Calculations on a neutral aluminum antisite on the indium site (Al_In) in InGaAl2N4 [P-42m, tetragonal] (32-atom supercell, elemental reference states) with PET-MAD-S 1.6 (machine-learned potential) yield an E_form of -3.29 eV.
Calculations on the (010) facet of AgCuO2 [C2/m, monoclinic] (t_film = 8.5 Å) with PBE yield a work function of 4.50 eV.
Calculations on AgBS2 [I-42d, tetragonal] with PBEsol+D3 yield an elastic tensor component C44 of -9.81 GPa.
Calculations on the (11-20) surface of Tl2TiF6 [P-3m1] (11.8 Å film) with PBEsol yield a calculated VBM–CBM gap of 3.71 eV.
With r2SCAN, we obtain for NiSe2 [Pa-3] an electronic DOS in a window of about ±0.4 eV centered on the Fermi energy of 0.586 states/eV per atom.
With r²SCAN+D3(BJ), we obtain for a (10-10) thin film of SiO2 (around 7 Å in thickness) an electron affinity (EA) of 4.87 eV.
With LDA, we obtain for B3P2As [I-4m2, tetragonal] an average electron effective mass of 0.33 m_0.
With r2SCAN, we obtain for the (010) facet of AgTlSe [Pnma, orthorhombic] (t_film = 6.9 Å) a VBM depth below vacuum of 4.90 eV.
Calculations on the (11-20) surface of CuPt-ordered InAlP2 [R3m] (8.0 Å film) with HSE03 yield an electron affinity (EA) of 3.93 eV.
With PET-OMat-S+D3(BJ) (machine-learned potential), we obtain for In4TeSe2S [Pm, monoclinic] a modulus of rigidity (Hill average) of 13.07 GPa, a modulus of elasticity (Hill average) of 33.52 GPa and a Voigt-Reuss-Hill Poisson ratio ν_VRH of 0.282.
Calculations on scandium on a lattice site (Sc_Li) in Li [P-3m1, trigonal] (site fraction 1/72) with MACE-MPA-0 (machine-learned potential) yield a substitutional energy of 0.91 eV.
With PBEsol, we obtain for a neutral titanium-site vacancy (V_Ti) in HfZrTi2O8 [C222, orthorhombic] (36-atom supercell, elemental reference states) an E_form of 12.42 eV.